Calculated properties

formula & space group & theory & high-frequency dielectric constant ε$_∞$ & lowest zone-centre optical mode frequency [cm^-1] & maximum zone-center phonon frequency with LO-TO splitting [cm^-1] \\
\hline
Sr2TiTa2WO12 & P3 & HSE06 & 3.67 & 35 & 856 \\
TlPaO$_3$ & Pm$\bar{3}$m, No. 221 & HSE06 & 5.14 & 54 & 645 \\